Calculated properties

According to r2SCAN+rVV10, Sc₄SbTe₃ (Cmmm) has a D_calc of 5.63 g/cc, an E_hull (compound itself excluded from the hull) of 49 meV atom⁻¹, a cohesion energy of 4.67 eV/atom and an electronic DOS g(E_F) of 0.61 per eV per atom.